Calculated properties

According to HSE06 hybrid DFT, Ag9Ir13S24 (silver iridium sulfide) (space group P-31m) has a volume of 19.1 Å³/atom. At the r²SCAN, with independent particles level, IrGe (iridium germanide) (space group Pnma) (gap: HSE06, wavelength: 193, period: 100, width: 30, height: 150) shows a film's refractive index n at 193 nm of 2.50 and a film's extinction coefficient k at 193 nm of 2.48. At the r2SCAN meta-GGA level, a (01-12) slab of Ta-Nb-Mo compound TaNb2Mo3 (space group P-3m1) shows a work function of 4.54 eV. According to r2SCAN meta-GGA, DyNiB4 (dysprosium nickel boride) (space group Pbam) has a volume of 9.6 Å³/atom. According to r2SCAN meta-GGA, GaVO4 (space group P2/c) has a static dielectric constant of 7.2. At the r2SCAN meta-GGA level, Nb6InSi (niobium indium silicide) (space group Pmna) shows a density of 8.21 g/cm³, an energy above competing phases of 55 meV/atom, a cohesive energy of 5.94 eV/atom and a states at Fermi level of 1.15 per eV per atom. According to HISS, ZnAl2GeN4 (space group I-4) has a calculated band gap by HISS of 5.03 eV and a calculated excess of the least direct gap over the band gap by HISS of 0.00 eV. According to r²SCAN+rVV10, Cs3InSb2 (space group Ibam) has a density of 4.54 g/cm³, an energy above competing phases of -3 meV/atom and a cohesive energy of 2.36 eV/atom. At the evGW0 from r²SCAN level, KNa5(O2)3 (space group Amm2) shows a least direct gap by evGW0 of 6.85 eV. According to r2SCAN meta-GGA, ordered Mg0.25Zn0.75Au (space group R-3m) has a net magnetic moment of 0.00 μB/atom. At the r2SCAN meta-GGA level, SnVO2 (tin vanadium oxide) (space group R-3m) shows a formation energy of -1.88 eV/atom. According to r2SCAN meta-GGA, Ba3GaN3 (barium gallium nitride) (space group P6_3/m) has a formation energy of -0.69 eV/atom. According to DFT-LDA, a (107) slab of Pd-Zn compound Pd5Zn2 (space group I4/mmm) has a surface energy of 1.76 J/m2. According to r2SCAN meta-GGA, HgTaS2 (space group P63/mmc) (wavelength: 633, thickness: 10) has a redness a* of -2, a yellowness b* of 7, a chroma C* of 7, a share of sunlight that a flat surface absorbs of 64 %, a transmittance of daylight through a film 10 nm thick of 40 % and a width of the hyperbolic range of photon energy of 0.72 eV. At the PBEsol, for the best-conducting or the mean polarisation level, the Lu-Cu compound LuCu (space group Pm-3m) (wavelength: 555, thickness: 10) (remark: above a zero of ε1 at 2.95 eV that is too damped to count) shows an energy of the lowest plasmon for the best-conducting or the mean polarisation of 11.24 eV. According to Boltzmann equation in PET-MAD, on a structure that the potential relaxed and DFT didn't, Zn3SnSiAs4Se (space group Imm2) (temperature: 300) has a mean lattice thermal conductivity at 300 K by the Boltzmann equation in a learned potential of 14.25 W/(m K), a lattice thermal conductivity in its best direction at 300 K by the Boltzmann equation in a learned potential of 17.05 W/(m K), a lattice thermal conductivity in its worst direction at 300 K by the Boltzmann equation in a learned potential of 9.16 W/(m K), a ratio of the best direction's lattice thermal conductivity to the worst's at 300 K by the Boltzmann equation in a learned potential of 1.86, a mean lattice thermal conductivity with one isotope of each element at 300 K by the Boltzmann equation in a learned potential of 14.90 W/(m K) and a mean width of the phonons, as a share of their frequency, at 300 K by the Boltzmann equation in a learned potential of 0.79 %.